Computed values

- hexagonal NbWTe4 [P-6m2], neutral tungsten self-interstitial, 24-atom cell: LDA (remark: doubtful: the average over energy may be far from the value at the Fermi level itself, and can even change the other way) density of states within about 0.4 eV of the Fermi level 0.542 states/eV per atom
- HfIrSi2 [Pmn21]: PBE density of states within about 0.4 eV of the Fermi level 0.391 states/eV per atom
- TaNb3 [Fm-3m], neutral H interstitial, 32-atom cell: PBE density of states within about 0.4 eV of the Fermi level 1.304 states/eV per atom
- rhombohedral ScVC2 [R-3m], titanium atom occupying a scandium lattice site, 14.3% Ti: PBE density of states within about 0.4 eV of the Fermi level 0.277 states/eV per atom
- rhombohedral Hf2CN [R-3m], molybdenum atom occupying a hafnium lattice site (next to 3 C and 3 N), under -0.5% of biaxial strain in the (0001) plane ({111} on the underlying cubic axes), 1 in 16: PBE density of states within about 0.4 eV of the Fermi level 0.253 states/eV per atom
- trigonal HfTaSe4 [P-3m1], neutral hafnium vacancy, 24-atom cell: r²SCAN+D3(BJ) density of states within about 0.4 eV of the Fermi level 0.586 states/eV per atom
- TaMo3S8 [P-6m2], P substituting for S (site 4 of 4), 1 in 24: PBE density of states within about 0.4 eV of the Fermi level 0.248 states/eV per atom
- cubic Sr4Bi3 [I-43d], neutral antisite strontium on the bismuth sublattice, 28-atom cell: PBEsol density of states within about 0.4 eV of the Fermi level 0.146 states/eV per atom
- tetragonal ruthenium aluminide [P4/mmm], under -2.4% of biaxial strain in the (001) plane: PBEsol density of states within about 0.4 eV of the Fermi level 0.704 states/eV per atom
- WTiSe4 [P-6m2], Sc substituting for W, 1 in 4: rev-vdW-DF2 density of states within about 0.4 eV of the Fermi level 0.525 states/eV per atom
- monoclinic TiV3O8 [C2/m], bismuth atom occupying a vanadium lattice site (site 2 of 2), 1 in 9: PBE density of states within about 0.4 eV of the Fermi level 0.371 states/eV per atom, spin polarisation near the Fermi level 90.16 %, net spin moment of the cell 6.994 μB, largest spin moment on one atom 1.043 μB
- C11b tungsten disilicide, vanadium atom occupying a tungsten lattice site, under -2.4% of biaxial strain in the (001) plane, 1 in 9: PBE density of states within about 0.4 eV of the Fermi level 0.183 states/eV per atom
- orthorhombic ordered Hf0.5Ti1.5N [Amm2], carbon atom occupying a nitrogen lattice site (next to 1 Hf and 5 Ti), 1 in 8: PBEsol density of states within about 0.4 eV of the Fermi level 0.514 states/eV per atom
- LaThIr6B4 [P6/mmm]: PBEsol density of states within about 0.4 eV of the Fermi level 0.375 states/eV per atom, shear modulus (Hill average) 118.1 GPa, Young's modulus (Hill average) 307.9 GPa, elastic constant C11 482.8 GPa, elastic constant C12 132.4 GPa, elastic constant C13 218.7 GPa
- tetragonal barium manganese arsenide [I4/mmm], silicon atom occupying an arsenic lattice site, 1 in 10: PBEsol (remark: not the ground state) density of states within about 0.4 eV of the Fermi level 0.741 states/eV per atom, spin polarisation near the Fermi level -19.12 %, net spin moment of the cell 20.37 μB, largest spin moment on one atom 2.122 μB
- trigonal ditungsten carbide [P-31m]: SCAN density of states within about 0.4 eV of the Fermi level 0.536 states/eV per atom
- YAuCu4 [F-43m], Hf substituting for Y, 1 in 4: PBEsol density of states within about 0.4 eV of the Fermi level 0.478 states/eV per atom
- orthorhombic Fe2Pt3Ni3 [Pmm2]: PBEsol density of states within about 0.4 eV of the Fermi level 0.920 states/eV per atom, spin polarisation near the Fermi level -47.61 %, largest spin moment on one atom 3.026 μB
- CuPt-ordered Ga2AsSb [R3m], Ge substituting for As, 1 in 7: PBEsol density of states within about 0.4 eV of the Fermi level 0.130 states/eV per atom
- Pd5CdSe [P4/mmm], neutral Se-on-Cd antisite, 28-atom cell: PBE density of states within about 0.4 eV of the Fermi level 0.503 states/eV per atom
- GeSi4C4Sn [Cm], In substituting for Si (site 1 of 4), 1 in 12: PBE (remark: doubtful) density of states within about 0.4 eV of the Fermi level 0.053 states/eV per atom
- tantalum nickel selenide, nanosheet: PBE density of states within about 0.4 eV of the Fermi level 0.262 states/eV per atom
- trigonal YTiCdSi2 [P3m1]: PBEsol density of states within about 0.4 eV of the Fermi level 0.532 states/eV per atom, energy of mixing from YTi2Si2 and YCd2Si2 in the P-3m1 structure -41.15 meV/atom
- SnGe [F-43m]: LDA density of states within about 0.4 eV of the Fermi level 0.091 states/eV per atom
- monoclinic NbW3S7Se [Pm]: GFN1-xTB (tight binding) density of states within about 0.4 eV of the Fermi level 0.327 states/eV per atom
- tetragonal NbW2Mo2 [I4mm], neutral tungsten vacancy (14-fold site), 25-atom cell: PBE density of states within about 0.4 eV of the Fermi level 0.631 states/eV per atom
- trigonal HfWS2Se2 [P3m1], neutral selenium vacancy (next to 3 W), 24-atom cell: rev-vdW-DF2 density of states within about 0.4 eV of the Fermi level 0.275 states/eV per atom
- trigonal MoAlSi [P3_212]: PBE density of states within about 0.4 eV of the Fermi level 0.452 states/eV per atom
- NbWS4 [P-6m2], neutral W-on-Nb antisite, 24-atom cell: r²SCAN (remark: doubtful) density of states within about 0.4 eV of the Fermi level 0.262 states/eV per atom
- cubic NaCu2 [Fd-3m]: r²SCAN density of states within about 0.4 eV of the Fermi level 0.274 states/eV per atom
- B2 LiHg: AM05 density of states within about 0.4 eV of the Fermi level 0.291 states/eV per atom
- monoclinic LaIr3 [C2/m], neutral lanthanum vacancy (20-fold site), 36-atom cell: PBEsol density of states within about 0.4 eV of the Fermi level 0.904 states/eV per atom